{"compound": "SnCoY(1 0 0) slab", "space_group": "Pnma", "system": "7.2 Å slab", "method": "HSE06", "remark": "doubtful", "calculated smallest direct gap [eV]": 0.410}
{"compound": "Ga2Ni3Sc", "space_group": "P6_3/mmc", "method": "MACE-MPA-0 (machine-learned potential)", "remark": "without LO-TO splitting", "top optical phonon [cm⁻¹]": 229}
{"compound": "Al3Rh2Nb", "space_group": "P4/mmm", "method": "PBEsol", "density of states within about 0.4 eV of the Fermi level [states/eV per atom]": 0.380}
{"compound": "β1-AlCu3", "space_group": "Fm-3m", "system": "Al-site Pb (Pb_Al), 1 out of 8", "method": "PET-OMat-S (machine-learned potential)", "substitution energy [eV]": 2.1}
{"compound": "LiTiRhPb", "space_group": "F-43m", "method": "LAK", "median energy of the optical transitions [eV]": 2.521}
{"compound": "Sb2AsS2", "space_group": "C2/m", "system": "S-site Al (Al_S) (3-fold site), dopant: Al, 12.5%", "method": "BEEF-vdW", "density of states within about 0.4 eV of the Fermi level [states/eV per atom]": 0.225}
{"compound": "Ti2ZnN", "space_group": "P63/mmc", "system": "Ta substituting for Ti, 1 in 16", "method": "HSE06", "density of states within about 0.4 eV of the Fermi level [states/eV per atom]": 0.364}
{"compound": "Ti2NiO5", "space_group": "Cmcm", "system": "neutral O vacancy (V_O) (next to 1 Ni and 2 Ti), 48-atom supercell", "method": "r2SCAN", "remark": "doubtful", "net spin moment of the cell [μB]": 10}
{"compound": "CoCuLuAsP", "space_group": "C222_1", "method": "r2SCAN", "density [g/cm³]": 9.066, "mean distance to the nearest neighbour [Å]": 2.399, "lattice constant a [Å]": 5.531, "lattice constant b [Å]": 9.755, "lattice constant c [Å]": 5.477, "mean distance from P to its 5 nearest neighbours [Å]": 2.266}
{"compound": "Fe (elemental iron)", "space_group": "P6/mmm", "method": "PBEsol", "remark": "doubtful", "net moment [μB per atom]": 0.5, "measured": "Fe (phase not stated): saturation moment per atom = 2.2 μB (300 K, bulk value)"}
{"compound": "Al3Ga4P7", "space_group": "Imm2", "system": "Ga-site Si (Si_Ga) (site 1 of 2), 1 out of 8", "method": "HSE06", "remark": "doubtful: it includes the strain energy of another functional's geometry", "substitution energy [eV]": 1.7}
{"compound": "YSb7", "space_group": "Cm", "system": "middle pair", "method": "vdW-DF3-opt1", "remark": "doubtful: it includes the strain energy of another functional's geometry", "interaction energy of the pair (negative for attraction) [eV]": -0.361}
{"compound": "InFrO2", "space_group": "I-42d", "method": "PBEsol", "hole mass (harmonic mean over directions) [m_e]": 2.911, "shear modulus (Hill average) [GPa]": 16.81, "Young's modulus (Hill average) [GPa]": 45.25, "elastic constant C11 [GPa]": 100.7, "elastic constant C12 [GPa]": 36.19}
{"compound": "Ti3Sb(1 0 1) slab", "space_group": "I4/mcm", "system": "11.6 Å slab", "method": "r2SCAN", "surface energy [J/m²]": 1.6}
{"compound": "Pt2Ge", "space_group": "I4/mmm", "system": "Bi substituting for Ge, 1 in 8", "method": "HSE03", "density of states within about 0.4 eV of the Fermi level [states/eV per atom]": 0.235}
{"compound": "Lu5Sn3O", "space_group": "Fmmm", "system": "neutral O vacancy, 36-atom cell", "method": "HSE03", "density of states within about 0.4 eV of the Fermi level [states/eV per atom]": 0.507}